Calculated properties

- PbGeI4 (C2/m), sheet, 3 layers: LDA valence band maximum below the vacuum level 6.3 eV
- SrCO3 (Ama2), (110) surface, 10.7 Å film: LDA valence band maximum below the vacuum level 5.7 eV
- TiSn4S5Se5 (Cm), freestanding sheet, 1-layer slab: rVV10 valence band maximum below the vacuum level 6.0 eV
- Sc5GaN6(010) surface (C2/m), thickness t = 14.1 Å: HSE06 valence band maximum below the vacuum level 3.9 eV
- MgPb2Se3(10-10) surface (P-3m1), thickness t = 3.6 Å: PBEsol valence band maximum below the vacuum level 4.7 eV
- Tl2ZnF4(001) surface (I4/mmm), thickness t = 20.7 Å: r2SCAN valence band maximum below the vacuum level 6.2 eV
- Cd5ZnSe6(10-10) surface (P31m), thickness t = 12.8 Å: EV93 valence band maximum below the vacuum level 5.4 eV
- K4InBr5 (I4/m), (001) surface, 9.8 Å film: MS-B86bl valence band maximum below the vacuum level 5.0 eV
- CaBi2S4, freestanding sheet: HISS valence band maximum below the vacuum level 7.3 eV
- Y2NiAs2(11-20) surface (P6_3/mmc), thickness t = 4.0 Å: HSE06 valence band maximum below the vacuum level 4.5 eV
- Ba2MgS2I2(100) surface (I4/mmm), thickness t = 12.4 Å: HSE06 valence band maximum below the vacuum level 5.0 eV
- Sr3GeO (Pnma), (100) surface, 3.5 Å film: HSE06 valence band maximum below the vacuum level 2.7 eV
- AsSe2 (C2/m), freestanding sheet, N = 5 layers: r²SCAN+rVV10 valence band maximum below the vacuum level 5.2 eV
- In2Al3P5(100) surface (C2), thickness t = 13.3 Å: HSE06 valence band maximum below the vacuum level 5.1 eV
- Pb6S5Te(110) surface (P2/m), thickness t = 11.0 Å: HSEsol+SOC valence band maximum below the vacuum level 5.2 eV
- BaMgAsH(11-20) surface (P3m1), thickness t = 4.5 Å: HSE06 valence band maximum below the vacuum level 3.9 eV